AuAg3 [Pmmn, No. 59], -1.2% uniaxial strain along [010] by DFT-PBEsol -> average volume per atom 16.7 Å³ per atom
ordered In0.75Ga0.25Se0.75S0.25 [P3m1, No. 156] by DFT-HSE06 -> calculated direct gap Eg,dir 1.239 eV
ordered Ba0.5Sr0.5HfO3 [P4/mmm, No. 123], -1.5% biaxial strain in the (001) plane by GLLB-SC -> calculated E_gap 6.72 eV
ZrMoO5 [Pm], +2% biaxial strain in the (010) plane, other dimensions held by DFT-PBE -> hole effective mass mh* harmonically averaged over directions 1.893 m0
La2LuInO6 [R3, No. 146] by DFT-PBE -> hole effective mass mh* harmonically averaged over directions 1.850 m0
Cd4Zn2S3Se3 [P3m1, No. 156] by DFT-HSE06 -> calculated direct gap Eg,dir 1.812 eV
MgSnN2 [P3m1, No. 156] by DFT (LDA) (remark: doubtful; without LO-TO splitting) -> highest Γ-point phonon frequency 675 cm^-1
BiFe2AlO6 [R3, No. 146] by SCAN -> magnetization M 0.00 μ_B/atom
Ti3MoS8 [P-6m2], +2.4% uniaxial strain along [11-20] by DFT (LDA) (remark: doubtful) -> density of states within about 0.4 eV of the Fermi energy 0.307 states/eV per atom
Ti2Sn [P63/mmc, No. 194], at 10 GPa by DFT-PBEsol (remark: doubtful) -> density of states within about 0.2 eV of the Fermi energy 0.475 states/eV per atom
CuPt-ordered GaP0.5As0.5, -1.5% biaxial strain in the (11-20) plane by HSE06@PBE -> calculated direct gap Eg,dir 1.772 eV; vs expt.: GaP0.5As0.5 (alloy, F-43m): smallest direct gap 2.04 eV (polycrystal, 1e+17 carriers per cm³, 300 K, electroreflectance)
Cd2Hg2Se3Te [Pm], +4.5% shear strain between [100] and [001] by MACE-MPA-0 (machine-learned potential) -> E_strained − E_unstrained 2.355 meV/atom, τ_shear 0.520 GPa
AgZn [P4/mmm, No. 123], started as P4/mmm by WC -> calculated E_gap 0.00 eV; vs expt.: AgZn (phase not stated): band gap 0 eV (metallic, no gap)
InGaNSb [P3m1, No. 156] by r²SCAN+rVV10 (remark: doubtful) -> average band velocity magnitude at EF 3.996 10⁵ m/s
In2AlP2Sb [Imm2, No. 44], +1.5% biaxial strain in the (100) plane by HSE06@PBE -> calculated E_gap 0.68 eV
ordered SnS0.5Se0.5 [Pmm2, No. 25], -2% biaxial strain in the (001) plane by PBE+rVV10L -> E_strained − E_unstrained 6.903 meV/atom, average in-plane normal stress (+ tensile, − compressive) -2.148 GPa